We ran r2SCAN on an O dangling bond (backed by one Si) near the interface of SiO2 on Si(001) under 1.5% biaxial compression (within non-crystalline SiO₂, 5.4 Å from interface no. 1) (remark: one site in one model; shallow levels aren't counted; a nearby site is lower; a lower state of another sort isn't counted) and found that its stable charge across the gap of Si is -1 e.